r²SCAN run on tantalum at the Σ5 (210)[001] symmetric tilt grain boundary in fcc copper, solute at its minimum-energy site, area per solute 0.86 nm² finished: r_min(Ta–Cu) measured from the solute = 2.64 Å, Bader charge of solute Ta = 1.24 e, m_Hirshfeld of the Ta solute = 0.00 μB, V_Voronoi of the Ta solute = 14.1 Å^3